Calculated properties

Within RPBE//r2SCAN+rVV10, the reaction Zn* + 2 F* + 2 Hhfac(g) → Zn vacancy + Zn(hfac)2(g) + 2 HF(g) at a top Zn atom (originally bonded to 4 F and 1 O) on fluorinated w-ZnO(101̄0) (11.9 F/nm²) (cell area 1.34 nm²) (remark: r2SCAN+rVV10 missed its lab check on which materials etch; a structure isn't fully relaxed; the surface is metastable, as it has a lower form) is found to have an overall reaction energy per atom removed of 0.69 eV.

Within r2SCAN+rVV10, tricarbonyl(trimethylenemethane)ruthenium adsorbed on a full inhibitor layer of 1,3-dimethylimidazol-2-ylidene (bound by IMe + H* → C5H9N2*; 0.7 per nm²) on methylated amorphous SiO2 (a model of SiOCH), with 2.8 Si-CH3 and 1.4 OH per nm² (1.45 nm² cell) (remark: not checked against measurements; one patch of a glass that a learned potential made; the slab may have a lower form) is found to have a molecular adsorption energy (negative if bound) of -0.55 eV.

An O atom (bonded to C, and to Hf of the surface) of intact adsorbed butanal on HfO₂(1̄11) (monoclinic, hydroxylated, 2.3 terminal OH nm⁻² + 2.3 bridging OH nm⁻²) (adsorbate coverage of 0.76 per nm²) was studied in r2SCAN ΔSCF on r2SCAN+rVV10 geometries (remark: not checked against measurements; a bond of the surface opens), where its core-level O 1s binding-energy shift (relative to O bonded to C in gaseous butanal) equals -2.55 eV, its initial-state part of the O 1s shift (relative to O bonded to C in gaseous butanal) equals -0.56 eV and its final-state (screening) part of the O 1s shift (relative to O bonded to C in gaseous butanal) equals -1.99 eV.

Within rev-vdW-DF2//r2SCAN+rVV10, the reaction Hf(MeCp)2Me(OMe) → Hf(MeCp)2(OMe)* + Me* (Hf(MeCp)2Me(OMe) = methoxo(methyl)bis(methylcyclopentadienyl)hafnium) at a full inhibitor layer of 3-hexyne (bound by hexyne → C6H9* + ½ H2; 3.2 per nm²), less one molecule per cell, on bare Ru(0001) (1.57 nm² cell) (remark: not checked against measurements; an unconfirmed saddle) is found to have a transition-state energy (relative to the separated reactants) of 1.22 eV, an activation barrier (from the adsorbed state) of 1.73 eV and a shift of the transition-state energy by the inhibitor (inhibited less uninhibited surface, each at its best site) of 2.42 eV.

Within r2SCAN on r2SCAN+rVV10 geometries, a 180° domain wall on the (010) plane of Pca2_1 Hf₀.₉₆₄Si₀.₀₃₆O₂ (opposite tetragonal pattern on the two sides, polar layers in registry, local Pbca structure, one random alloy configuration, 168-site supercell) (remark: not checked against measurements; a lower form on the path isn't counted) is found to have a wall energy of -1 mJ/m².

Within rev-vdW-DF2//r2SCAN+rVV10, RuO4 adsorbed on a full inhibitor layer of butylphosphonic acid (bound by BuPO3H2 → PC4H10O3* + ½ H2; 5.4 per nm²), less one molecule per cell, on clean Cu(111) (supercell area of 1.48 nm²) (remark: not checked against measurements; it binds more strongly between the inhibitors; the adsorbed precursor is ionized, so this holds only at about one per cell; the reference layer relaxed to a lower form) is found to have a molecular adsorption energy (negative if bound) of -0.64 eV.

Within HSE06 on r2SCAN geometries, an In atom (bonded to 5 O; 2.08 Å from the defect) at an O vacancy (charge +2; the missing O was bonded to 2 In and 1 Zn; nearest metals Zn at 2.0 Å, In at 2.1 Å, In at 2.3 Å, Zn at 2.7 Å and Zn at 3.1 Å) in amorphous InGaZnO4 (remark: such values missed their lab check, which had only other elements; a learned potential made the glass; the sign means little, as η is near 1) is found to have a quadrupole coupling C_Q of ¹¹⁵In of 190 MHz.

An O atom (bonded to 2 In and 2 Zn at 1.91 to 2.35 Å) in amorphous In-Ga-Zn oxide (In:Ga:Zn = 5:1:3) (defect-free, quenched sample 1) was studied in r2SCAN (remark: such values missed their lab check; a learned potential made the glass), where its quadrupole coupling C_Q of ¹⁷O equals 3.55 MHz and its field-gradient asymmetry η equals 0.46.

Within r2SCAN + T-matrix and Boltzmann transport, Co on Ga's site in wurtzite GaN (space group P63mc) (charge -1, 3 unpaired electrons, no free-carrier scattering, 1e20 defects/cm³, averaged over directions) (remark: this method missed its lab check on dopants that give free carriers; the defect's scattering is probably a little low; leaves out scattering by the defect's spin or reorientation) is found to have a lattice thermal conductivity at 300 K (with only the defect's force-constant change) of 176 W/(m K).

F on O's site (4.4 Å into the monoclinic HfO2(010) from the electrode's outer plane; nearest its centre are F at 0.0 Å, Hf at 2.2 Å and Hf at 2.2 Å) in a stack of monoclinic HfO2(010) between TiN(001) electrodes was studied in PBEsol on r2SCAN geometries (remark: atoms' shifts narrowly missed their lab check; one small model of the interface; the stack has a lower, rebuilt form; includes a wider rearrangement of the stack), where its initial-state O 1s binding-energy shift caused by the defect (one atom 3.6 Å from the defect's centre) equals -0.41 eV, its initial-state O 1s binding-energy shift caused by the defect (one atom 3.7 Å from the defect's centre, the lower in value of 2 sorts there) equals -0.79 eV, its initial-state O 1s binding-energy shift caused by the defect (one atom 3.7 Å from the defect's centre, the higher in value of 2 sorts there) equals -0.02 eV and its initial-state O 1s binding-energy shift caused by the defect (one atom 3.8 Å from the defect's centre) equals -0.18 eV.

A W atom (bonded to 2 O at 2.04 to 2.21 Å, 1 N at 2.14 Å and 6 W at 2.69 to 3.25 Å; bonded to the added N; in the electrode's outer plane) at N on O's site (1.7 Å into the monoclinic HfO2(010) from the electrode's outer plane) in a stack of monoclinic-phase HfO₂(010) capacitor with W(110) electrodes and 5.6 excess O atoms per nm² was studied in r2SCAN ΔSCF (remark: atoms' shifts narrowly missed their lab check; one small model of the interface), where its core-level W 4f binding-energy shift (relative to the same atom without the defect) equals 0.07 eV.

Within r2SCAN+rVV10, In-doped wurtzite Al₀.₇₅Sc₀.₂₅N with In on 4.17% of cation sites (unstressed, disorder represented by a single Al₃₄Sc₁₂In₂N₄₈ quasirandom cell) is found to have a longitudinal sound speed along c at open circuit of 9.10 km/s.